Computed values

- tetragonal Nb4BBi2 (space group #87): r²SCAN volume 19.1 Å³/atom
- orthorhombic RhFeMg4La2 (space group #38): r²SCAN volume 23.4 Å³/atom
- monoclinic SnRhLa (space group #12): r²SCAN volume 24.5 Å³/atom
- triclinic C26H20B2Cl2N4O4 (space group #2): r²SCAN+rVV10 volume 10.1 Å³/atom
- hexagonal Au2Ge3 (space group #194): r²SCAN volume 20.0 Å³/atom
- triclinic W2OF8 (space group #1): r²SCAN+U+rVV10 volume 13.2 Å³/atom
- monoclinic LaTl5Se4 (space group #12): r²SCAN+rVV10 volume 31.5 Å³/atom
- Rb2SrCuF6 (space group I4/mmm): r²SCAN volume 16.9 Å³/atom
- orthorhombic BiSn5Mg6 (space group #71): r²SCAN volume 24.0 Å³/atom
- Ba2YGaO5 (space group P21/c): r²SCAN volume 16.5 Å³/atom
- Sc4NiAl3 (space group P4/mmm): r²SCAN volume 18.3 Å³/atom
- rhombohedral In4PtPd2Ba (space group #166): r²SCAN volume 23.5 Å³/atom
- SrPdCuAl5 (space group Imm2): r²SCAN volume 18.4 Å³/atom
- orthorhombic Zn4CeSr (space group #44): r²SCAN volume 22.4 Å³/atom
- tetragonal PtNi2Fe (space group #123): r²SCAN volume 12.3 Å³/atom
- V3NiAl (space group P21/m): r²SCAN volume 13.0 Å³/atom